Simulation summary

Calculations on a slab cut parallel to the (110) plane of HfTa2Mn3 (with a thickness of about 9 Å) with EV93 yield a density of states N(E) averaged over approximately E_F ± 0.2 eV of 0.771 states/eV per atom, a spin polarisation near the Fermi level of -45.22 % and a maximum site-projected spin moment of 2.132 μ_B.